Simulation summary

We ran harmonic transition-state theory on rev-vdW-DF2 on loss of CH3CH(CH2)CH3 from adsorbed Zr(CH3CH(CH2)CH3)Cl3, giving ZrCl3* + CH3CH(CH2)CH3* on Al-terminated D023-ZrAl3(110) (remark: this method missed its lab check on barriers) and found that its log10 k_f(200 °C) in s⁻¹ is 8.4, its log10 k_f(300 °C) in s⁻¹ is 9.4, its log10 k_f(400 °C) in s⁻¹ is 10.1 and its log10 of the reverse reaction rate per site in s⁻¹ at unit coverages and 300 °C is 11.3.
When the reaction of adsorbed 1,5-cyclooctadiene with adsorbed O to give cyclo[CCH2CH2CHCHCH2CH2CH]* and OH* on Ir(100) (cod: 1,5-cyclooctadiene) is calculated with harmonic transition-state theory on r2SCAN+rVV10//rev-vdW-DF2 (remark: the same calculation in rev-vdW-DF2 missed its lab check on barriers), the 200 °C forward rate constant per site at unit coverages, log10(k/s⁻¹) is 5.9, the 300 °C forward rate constant per site at unit coverages, log10(k/s⁻¹) is 7.1, the 400 °C forward rate constant per site at unit coverages, log10(k/s⁻¹) is 8.0 and the log10 of the reverse reaction rate per site in s⁻¹ at unit coverages and 300 °C is 3.1.
We ran harmonic transition-state theory on RPBE//rev-vdW-DF2 on 1,3-CHD_ads → cyclo[CH2CHCHCHCHCH]_ads + H_ads on the (100) facet of Rh (chd: 1,3-cyclohexadiene) and found that its log10 k_f(200 °C) in s⁻¹ is 10.9, its log10 k_f(300 °C) in s⁻¹ is 11.3, its log10 k_f(400 °C) in s⁻¹ is 11.6, its log10 of the reverse reaction rate per site in s⁻¹ at unit coverages and 300 °C is 5.8 and its log10 of the probability of reaction per surface impingement from the gas at 300 °C is 0.0.
When the reaction Ru(C6H6)(chd)* + O* → Ru(C6H6)* + cyclo[CH(O)CH2CH2CHCHCH]* on Ru(10-15) (chd: 1,3-cyclohexadiene) is calculated with harmonic transition-state theory on rev-vdW-DF2 (remark: this method missed its lab check on barriers; an adsorbate's ring lies on the surface, and has nearly left its metal; only an estimate, as no saddle converged), the 200 °C forward rate constant per site at unit coverages, log10(k/s⁻¹) is -7.9, the 300 °C forward rate constant per site at unit coverages, log10(k/s⁻¹) is -4.1 and the 400 °C forward rate constant per site at unit coverages, log10(k/s⁻¹) is -1.4.
We ran harmonic transition-state theory on RPBE//rev-vdW-DF2 on the dissociation of adsorbed (CH3)3CNH2 into adsorbed (CH3)3CNH and H on CH2CHCH2-precovered Mo(110) (2.7 CH2CHCH2 per nm²) (1.12 nm² of surface per periodic cell) (remark: the barrier may be too high, as the path starts above the reactants' lowest state; may be too fast, as any rise to the separated fragments isn't counted; the reactant is unbound in this method, so this means little) and found that its log10 k_f(200 °C) in s⁻¹ is 4.5, its log10 k_f(300 °C) in s⁻¹ is 6.0 and its log10 k_f(400 °C) in s⁻¹ is 7.0.
We ran harmonic transition-state theory on RPBE//rev-vdW-DF2 on dissociation of adsorbed AlClF2 into AlF2* and Cl* on Al-terminated NiAl(100) and found that its log10 k_f(200 °C) in s⁻¹ is 10.2, its log10 k_f(300 °C) in s⁻¹ is 10.7, its log10 k_f(400 °C) in s⁻¹ is 11.1, its log10 of the reverse reaction rate per site in s⁻¹ at unit coverages and 300 °C is 10.1 and its log10 of the probability of reaction per surface impingement from the gas at 300 °C is 0.0.
When CH3CHCHNCH3(ads) → CH3CCHNCH3(ads) + H(ads) on Al/Cu-terminated θ-CuAl2(101) is calculated with harmonic transition-state theory on r2SCAN+rVV10//rev-vdW-DF2 (remark: the same calculation in rev-vdW-DF2 missed its lab check on barriers), the log10 k_f(200 °C) in s⁻¹ is 5.1, the log10 k_f(300 °C) in s⁻¹ is 6.5 and the log10 k_f(400 °C) in s⁻¹ is 7.4.
We ran harmonic transition-state theory on rev-vdW-DF2 on the reaction CH3C(CH2)OH* → CH3C(CH)OH* + H* on Al/Ru-terminated RuAl(110) (remark: this method missed its lab check on barriers) and found that its log10 k_f(200 °C) in s⁻¹ is 12.3, its log10 k_f(300 °C) in s⁻¹ is 12.5, its log10 k_f(400 °C) in s⁻¹ is 12.6, its log10 of the reverse reaction rate per site in s⁻¹ at unit coverages and 300 °C is 8.0 and its log10 of the probability of reaction per surface impingement from the gas at 300 °C is 0.0.